[PBE+D3(BJ)] MgI2, sheet, -1.6% uniaxial strain in its plane, at right angles to a shortest lattice vector: electron affinity = 2.72 eV
[GGA-PBE] SnPS3, sheet: electron affinity = 4.22 eV